DFT results

| formula | symmetry | case | method | remark | result |
|---|---|---|---|---|---|
| monoclinic ordered Sn0.4375Ge0.125Si0.4375 | P2, No. 3 | Bi-for-Sn substitution (site 4 of 5), 1-in-14 replacement | LDA | - | N(E) within ~0.4 eV of E_F 0.176 states/eV per atom |
| orthorhombic CaRhBi | Pnma, No. 62 | (110) facet, d_slab = 7.9 Å | r2SCAN | - | E_vac − E_F 3.5 eV |
| monoclinic Fe3Co2Ni7 | C2, No. 5 | - | HSEsol | - | N(E) within ~0.4 eV of E_F 0.203 states/eV per atom; spin polarization near the Fermi level 6.75 %; maximum local spin moment 3.366 Bohr magnetons |
| tetragonal CuIn2AsS2 | I-4m2, No. 119 | (100) facet, d_slab = 10.2 Å | r2SCAN+D3(BJ) | - | surface energy σ 0.7 J m⁻² |
| tetragonal TiVAs | P4/nmm, No. 129 | (100) facet, d_slab = 10.6 Å | vdW-DF2 | doubtful: it includes the strain energy of another functional's geometry | surface energy σ 1.5 J m⁻² |
| full-Heusler MnCo2Al | - | Fe-for-Mn substitution, 1-in-8 replacement | PBEsol | - | N(E) within ~0.4 eV of E_F 0.616 states/eV per atom; spin polarization near the Fermi level 65.44 %; cell spin magnetic moment 33.05 Bohr magnetons; maximum local spin moment 2.649 Bohr magnetons |
| BaLaCuS2Se | Cmcm | neutral Cu-on-S antisite, 36-atom cell | r2SCAN | - | calculated largest E_g near the Fermi energy 1.580 eV; calculated HOMO-LUMO energy gap ΔE_HL 0.000 eV |
| PdCrO4 | I41md | - | PBEsol | without LO-TO splitting | maximum zone-center phonon frequency (no LO-TO splitting) 700 cm^-1 |
| monoclinic ordered ZnS0.5Se0.5 | Pm, No. 6 | neutral Zn vacancy (site 2 of 6), 24-atom supercell, referenced to the pure elements | PBEsol | - | energy of formation 3.6 eV |
| tetragonal LaIrRhSb2 | P4/nmm, No. 129 | neutral Sb-on-Rh antisite, supercell size: 30 atoms | r2SCAN | - | mean radial shift ⟨Δr⟩ of the defect's first neighbours (negative if inward) 0.279 Å; maximum change in position of a host atom 0.513 Å |
| trigonal Ta2NbC3 | P-3m1, No. 164 | (10-10) facet, d_slab = 8.2 Å | PET-OMAD-S (machine-learned potential) | - | surface energy σ 3.6 J m⁻² |
| A-site-ordered perovskite GdMn4Cu3O12 | - | neutral Mn-on-Cu antisite, supercell size: 40 atoms | PBEsol | - | N(E) within ~0.4 eV of E_F 0.371 states/eV per atom; spin polarization near the Fermi level 11.17 %; cell spin magnetic moment 37.39 Bohr magnetons; maximum local spin moment 6.910 Bohr magnetons |
| LaPo | Fm-3m | - | r2SCAN | - | average volume per atom 37 Å3/atom |
| trigonal CsMnBiCl6 | P312, No. 149 | (11-20) facet, d_slab = 10.2 Å | AM05 | - | valence band maximum below the vacuum level 5.5 eV |
| rhombohedral GeI2 | R-3m, No. 166 | Te-for-I substitution (site 2 of 3), 4.17% Te doping | HSE06 | doubtful | cell spin magnetic moment 0.999 Bohr magnetons |
| orthorhombic WPd3 | Pmmn, No. 59 | (100) facet, d_slab = 9.0 Å | MS-PBEl | doubtful: it includes the strain energy of another functional's geometry | surface energy σ 2.0 J m⁻² |
| tetragonal Mg3ScNi4 | P4/mmm, No. 123 | (110) facet, d_slab = 4.4 Å | BLYP | doubtful: it includes the strain energy of another functional's geometry | surface energy σ 1.1 J m⁻² |
| Hf4C2SbTe | P-6m2 | Si substituting for Sb, 1 in 4 | PET-OMat-S (machine-learned potential) | - | ΔE_sub 0.2 eV |
| monoclinic InGa5PAs5 | Pm, No. 6 | neutral Ga vacancy (site 3 of 5), 24-atom supercell, referenced to the pure elements | r2SCAN | doubtful | energy of formation 3.8 eV |
| hexagonal YbPdPb | P-62m, No. 189 | - | HSE06 | - | N(E) within ~0.4 eV of E_F 0.405 states/eV per atom |
| trigonal Mg3Cd3Se5Te | P3m1, No. 156 | I-for-Se substitution (site 5 of 5), 1-in-20 replacement | r2SCAN | - | ΔE_sub 1.9 eV |
| LiLaAg2P2 | - | (10-10) film, about 15 Å thick (on the ordered crystal's own axes) | PBEsol | - | E_vac − E_CBM 4.5 eV |
| triclinic Pt2Au2Cu3 | P-1, No. 2 | Zn-for-Au substitution, 1-in-8 replacement | HSE12s | - | N(E) within ~0.4 eV of E_F 0.263 states/eV per atom |
| tetragonal LaRh2SbAs | P4/nmm, No. 129 | (100) facet, d_slab = 4.4 Å | PBEsol | - | E_vac − E_F 3.9 eV |
| tetragonal Sr2IrRh4Sb3 | P-4m2, No. 115 | neutral Rh vacancy (site 1 of 3), 30-atom supercell, referenced to the pure elements | PET-MAD-S 1.6 (machine-learned potential) | - | energy of formation 0.8 eV |
| monoclinic In2Ga3N3As2 | Cm, No. 8 | (010) facet, d_slab = 5.4 Å | PET-OMAD-S (machine-learned potential) | - | surface energy σ 0.8 J m⁻² |
| tetragonal LaZrSi | P4/nmm, No. 129 | (100) facet, d_slab = 8.5 Å | AM05 | - | E_vac − E_F 2.1 eV |
| orthorhombic MgSb2 | Cmce, No. 64 | - | PBEsol | - | average volume per atom 28 Å3/atom |
| orthorhombic YScO3 | Pnma, No. 62 | (001) facet, d_slab = 5.4 Å | PBEsol | - | valence band maximum below the vacuum level 5.8 eV |
| rocksalt PbTe | Fm-3m, No. 225 | Hf-for-Pb substitution, 1-in-16 replacement | r2SCAN | doubtful: the moment doesn't fit the electron count, so bands are partly filled on this k-mesh | cell spin magnetic moment 0.820 Bohr magnetons; maximum local spin moment 0.130 Bohr magnetons |
| triclinic Rb4CuSi2O7 | P-1, No. 2 | S-for-O substitution (site 3 of 4), 1-in-14 replacement | DD-RSH-CAM | - | calculated largest E_g near the Fermi energy 6.137 eV; calculated HOMO-LUMO energy gap ΔE_HL 6.137 eV; cell spin magnetic moment 2 Bohr magnetons; maximum local spin moment 0.840 Bohr magnetons |
| Y2Ir3Rh | R-3m | - | HSE06 | - | elastic modulus C33 340.7 GPa; elastic modulus C44 80.41 GPa; Poisson's ratio ν_H in the Hill approximation 0.312; speed of sound (longitudinal, polycrystalline) 4.891 km s⁻¹; transverse acoustic velocity v_T in polycrystalline form 2.559 km s⁻¹; Debye temperature from elastic constants 327.7 K |